## Ta3W4Ag in Pm, +0.5% uniaxial strain along [010]
EAM (force field) results
energy relative to the unstrained cell: 0.379 meV/atom
uniaxial stress, positive in tension: 1.409 GPa